Simulation summary

PBEsol predicts that silicon diphosphide (SiP₂) (space group Pa-3) (on the lattice of GeP2) has a bulk modulus of 63 GPa. When unstrained SiP2 (phase not stated) is measured, the bulk modulus is 128.4 GPa (298 K).
PET-OMat-S (machine-learned potential) predicts that GdRhGa (space group Cmcm) has a bulk modulus of 91 GPa.
PET-MAD-S 1.6 (machine-learned potential) predicts that Ti₄ZrC₂Se (space group P-6m2) has a bulk modulus of 128 GPa.
PBEsol predicts that aluminum monoxide (AlO) (space group Imm2) has a bulk modulus of 106 GPa.
PET-OMat-S (machine-learned potential) gives Ca₄PtAg (space group C2/c) a bulk modulus of 28 GPa.
r2SCAN predicts that Ti₂MnFe (space group Pm-3m) (remark: doubtful) has a bulk modulus of 79 GPa.
SG4 predicts that CdPb₄SeTe₄ (space group Imm2) has a bulk modulus of 41 GPa.
PBEsol gives germanium (Ge) (space group P4₃2₁2) a bulk modulus of 60 GPa. In experiments on Ge (P43212), the bulk modulus is 76 GPa (Ge-III, st12, pressure derivative fixed at 5, compression).
SevenNet-l3i5 (machine-learned potential) predicts that Cu₆AlSn (space group P-6m2) (on the lattice of Cu6InSn) has a bulk modulus of 84 GPa.
PET-OMat-S+D3(BJ) (machine-learned potential) gives HgZn6S7 (space group R3m) a bulk modulus of 72 GPa.
PET-MAD-S 1.6 (machine-learned potential) predicts that Cu2CdSnS2Se2 (space group Amm2) has a bulk modulus of 63 GPa.
PET-OMat-S (machine-learned potential) gives Y₂PdMn₃Ga₄ (space group P-4m2) a bulk modulus of 58 GPa.